Q: What does r2SCAN meta-GGA give for Ba2RhIr3Sb4 (P-4m2)?
A: The d ln M/d ln V is 2.20 and the K is 108 GPa.

Task: estimate the r2SCAN meta-GGA result for Nb2Mn3Sn (P6_3/mmc, hexagonal).
Answer: d ln M/d ln V 1.28 and K 120 GPa

Q: What does r2SCAN meta-GGA give for TbFe4Al8 (I4/mmm, tetragonal) (remark: 4f moments left out)?
A: The d ln M/d ln V is 1.53 and the K is 118 GPa.

Q: What does r2SCAN meta-GGA give for NbFeNiIr (Pmmm, orthorhombic)?
A: The d ln M/d ln V is 1.65 and the K is 229 GPa.

When La (dhcp, P63/mmc) is measured, the bulk modulus is 24 GPa.
Q: What does r2SCAN meta-GGA give for La (Im-3m)?
A: The d ln M/d ln V is -0.20 and the K is 26.1 GPa.

Task: estimate the r2SCAN+U result for Co6O5F7 (P1, triclinic).
Answer: d ln M/d ln V 0.43 and K 149 GPa

Task: estimate the r2SCAN meta-GGA result for Ba8InGe2 (C2/m, monoclinic).
Answer: d ln M/d ln V 0.39 and K 16.1 GPa

Task: estimate the r2SCAN meta-GGA result for PdPt2Au (R-3m, rhombohedral).
Answer: d ln M/d ln V 1.91 and K 215 GPa

Task: estimate the r2SCAN meta-GGA result for CrGe2 (Pnma, orthorhombic).
Answer: d ln M/d ln V 1.96 and K 77.3 GPa

Q: What does r2SCAN+rVV10 give for Fe2NbTe3 (P2_1/m, monoclinic)?
A: The d ln M/d ln V is 0.45 and the K is 26.7 GPa.

Task: estimate the r2SCAN meta-GGA result for PrNi3 (R-3m, rhombohedral) (remark: 4f moments left out).
Answer: d ln M/d ln V 3.04 and K 129 GPa

Q: What does r2SCAN meta-GGA give for RuRhPt6 (C2/m, monoclinic)?
A: The d ln M/d ln V is 7.44 and the K is 255 GPa.

Q: What does r2SCAN meta-GGA give for Ba2Gd(BO3)2Cl (P2_1/m, monoclinic)?
A: The d ln M/d ln V is 0.01 and the K is 69.5 GPa.

Q: What does r2SCAN meta-GGA give for TaVMn2Fe2Ge2 (P-4m2, tetragonal)?
A: The d ln M/d ln V is 1.50 and the K is 117 GPa.

Task: estimate the r2SCAN meta-GGA result for V4Fe5Ga (P4/mmm).
Answer: d ln M/d ln V 2.88 and K 115 GPa

Q: What does r2SCAN meta-GGA give for ordered ScIn0.75Al0.25 (P4/mmm, tetragonal)?
A: The d ln M/d ln V is 0.76 and the K is 74.2 GPa.

Task: estimate the r2SCAN meta-GGA result for YFe2Si2B (P4/mmm, tetragonal).
Answer: d ln M/d ln V 1.52 and K 147 GPa

Q: What does r2SCAN+rVV10 give for TaV3Se8 (R-3m, rhombohedral)?
A: The d ln M/d ln V is 0.49 and the K is 31.2 GPa.

Task: estimate the r2SCAN+rVV10 result for BaNi (R-3m, rhombohedral).
Answer: d ln M/d ln V 1.33 and K 20.9 GPa

Task: estimate the r2SCAN meta-GGA result for V7Sn (I4/mmm, tetragonal).
Answer: d ln M/d ln V 5.48 and K 142 GPa

Task: estimate the r2SCAN meta-GGA result for La2AgIn3 (Cm, monoclinic).
Answer: d ln M/d ln V 0.81 and K 58.4 GPa

Task: estimate the r2SCAN meta-GGA result for HfCoIr (Imma, orthorhombic).
Answer: d ln M/d ln V 1.04 and K 221 GPa

Q: What does r2SCAN meta-GGA give for MnTh2N3 (Immm, orthorhombic)?
A: The d ln M/d ln V is 0.88 and the K is 201 GPa.

Q: What does r2SCAN meta-GGA give for CrFeRh (I4mm)?
A: The d ln M/d ln V is 0.86 and the K is 160 GPa.

Task: estimate the r2SCAN meta-GGA result for VW2B4 (Immm, orthorhombic).
Answer: d ln M/d ln V 8.98 and K 324 GPa

Task: estimate the r2SCAN meta-GGA result for HfMnP (Pnma).
Answer: d ln M/d ln V 1.67 and K 176 GPa

Q: What does r2SCAN meta-GGA give for CoIr2 (Immm)?
A: The d ln M/d ln V is 2.14 and the K is 297 GPa.

Q: What does r2SCAN meta-GGA give for Sr2ErReO6 (Fm-3m, cubic) (remark: 4f moments left out)?
A: The d ln M/d ln V is 0.08 and the K is 164 GPa.

Task: estimate the r2SCAN meta-GGA result for BaCaMg2Ni (P4/mmm, tetragonal).
Answer: d ln M/d ln V 0.95 and K 30.3 GPa

Q: What does r2SCAN meta-GGA give for ZrCoGa (P-62m)?
A: The d ln M/d ln V is 2.99 and the K is 143 GPa.

Q: What does r2SCAN meta-GGA give for Ta3MnRu4 (Pmmm)?
A: The d ln M/d ln V is 0.92 and the K is 246 GPa.

Q: What does r2SCAN meta-GGA give for Ti6MnAs2 (P-62m, hexagonal)?
A: The d ln M/d ln V is 3.14 and the K is 127 GPa.